First-principles data

* rhombohedral CuGePS in R3m, sheared by +3% between the [0001] and [1-100] axes: PBEsol average DOS within approximately ±0.2 eV of the Fermi level 0.086 states/eV per atom, strain energy Es 2.029 meV/atom, shearing stress 1.169 GPa
* EuGe2-type BaSi2, uniaxial strain ε = +1.6% along [11-20]: vdW-DF-C09 average DOS within approximately ±0.2 eV of the Fermi level 0.342 states/eV per atom, mean magnitude of the group velocity on the Fermi surface 5.817 10⁵ m/s, strain energy Es 1.717 meV/atom, σ (uniaxial, tension positive) 1.194 GPa
* delta-Pd2Al3 in P-3m1, uniaxial strain ε = -1% along [1-100]: TM average DOS within approximately ±0.2 eV of the Fermi level 0.239 states/eV per atom
* tetragonal Rb2Li2SeTe in P4mm: HSE06+BSE n at 589 nm including e–h interaction 2.446
* Mg4CuGa in I422: N12-SX average DOS within approximately ±0.2 eV of the Fermi level 0.324 states/eV per atom
* tetragonal URh2Si2 in I4/mmm: PET-OMat-S (machine-learned potential) ΔEf -0.82 eV/atom
* hexagonal PtCu6Al in P-6m2: PET-OMat-S (machine-learned potential) softest optical mode frequency at q = 0 (negative if unstable) 83.31 cm^-1
* tetragonal Mg2ZrTiO6 in P4/mmm: HSE06 (remark: doubtful: it includes the strain energy of another functional's geometry) ΔEf -2.61 eV/atom
* rhombohedral Ti2Ta5 in R-3m: EAM (force field) softest optical mode frequency at q = 0 (negative if unstable) 85.42 cm^-1
* tetragonal YGaO3 in P4mm, lattice parameters set to BiGaO3 values: HSE06+D3 effective mass of electrons 0.34 m₀
* hexagonal LaPd3Ni2 in P6/mmm: PBEsol ΔEf -0.43 eV/atom
* cubic TiTaRe4 in F-43m, lattice parameters set to TiTaCr4 values: rev-vdW-DF2 calculated E_gap 0.00 eV
* TaCr3Al2C2 in P3m1: r2SCAN atomic volume 11.8 A^3/atom
* orthorhombic Fe6In2SnPb3 in Imm2: r²SCAN+rVV10 (remark: not the ground state) atomic volume 19.2 A^3/atom
* orthorhombic Cd3MgS2Te2 in Pmm2, biaxially strained by +1.6% in the (100) plane, cell otherwise fixed: PBEsol orientationally averaged effective hole mass (harmonic average) 0.255 m₀, strain energy Es 4.350 meV/atom, half-trace of the in-plane stress tensor (compression negative) 1.647 GPa
* trigonal Hf3Br2Cl4 in P3m1, ε_biax = -0.75% in the (0001) plane: HSE06+D3 εzz (z normal to the (0001) plane) 0.308 %
* tetragonal Cs3TaSe4 in I-42m, at 1.5 gigapascals: GLLB-SC orientationally averaged effective hole mass (harmonic average) 1.870 m₀
* NaCrHfTe4 in Cm, no spin: PBEsol+U (remark: doubtful: it includes the strain energy of another functional's geometry) E − E(FM start) 2594 meV per Cr atom
* AgCuHgSiS4 in I-4: PBEsol ΔEf -0.39 eV/atom
* orthorhombic Ta2Zn3Al3 in Pmmm: AM05 average DOS within approximately ±0.2 eV of the Fermi level 0.328 states/eV per atom
* W in Im-3m: r2SCAN average DOS within approximately ±0.2 eV of the Fermi level 0.394 states/eV per atom, mean magnitude of the group velocity on the Fermi surface 8.470 10⁵ m/s, isotropic shear modulus μ (Hill approximation) 160.9 GPa, Young's modulus (Voigt–Reuss–Hill average) 413.5 GPa, elastic stiffness coefficient c11 554.2 GPa, elastic stiffness coefficient c12 203.3 GPa [observed: shear modulus = 160.6 GPa (bcc), Young's modulus = 400 GPa (bulk), C11 = 523 GPa (cubic, single crystal, 298 K, adiabatic), C12 = 198 GPa (bcc, single crystal, 298 K)]
* monoclinic La5Si4 in C2/m: PET-OMAD-S (machine-learned potential) ΔEf -0.71 eV/atom
* monoclinic TiPtAl2 in P2_1/m: HSE12s average DOS within approximately ±0.2 eV of the Fermi level 0.343 states/eV per atom
* HfV4C4P in I4/mmm: PBEsol average DOS within approximately ±0.2 eV of the Fermi level 0.680 states/eV per atom
* rhombohedral SrCaS2O8 in R-3: HSE12 calculated min. direct gap 8.611 eV
* tetragonal V7Rh in I4/mmm, biaxially strained by -3% in the (001) plane, cell otherwise fixed: r2SCAN (remark: doubtful) strain energy Es 39.32 meV/atom
* orthorhombic BaCaAl4Se4Te4 in C222: HSE06 ΔEf -1.20 eV/atom
* hexagonal YPd2Al in P6_3/mmc, ε_biax = -1% in the (0001) plane: PBEsol average DOS within approximately ±0.2 eV of the Fermi level 0.558 states/eV per atom, strain energy Es 2.412 meV/atom, half-trace of the in-plane stress tensor (compression negative) -2.059 GPa
* orthorhombic Ti2Ag3 in Cmcm: PET-OMat-S (machine-learned potential) Debye temperature ΘD from the average sound velocity 272.6 K
* La2Pd4Al3Si in P-4m2, +2.4% biaxial strain in the (100) plane: optB86b-vdW average DOS within approximately ±0.2 eV of the Fermi level 0.642 states/eV per atom
* tetragonal SrIn2O4 in I4/mmm: HSE06+D3(BJ) calculated min. direct gap 2.395 eV [observed: SrIn2O4 (tunnel structure, Pnma): band gap = 3.6 eV]
* monoclinic CaFeNiSi2 in C2: PBEsol atomic volume 14.8 A^3/atom